monoclinic Al₂Cl₆I₂Mn [C2/m] by r2SCAN+U+rVV10 shifted to the HSE06 gap → zero-frequency electronic refractive index 1.75, high-frequency dielectric constant 3.05, index of refraction n for 589 nm light 1.78, long-wavelength Δn 0.124, optical anisotropy Δn (589 nm) 0.139, reciprocal dispersive power 34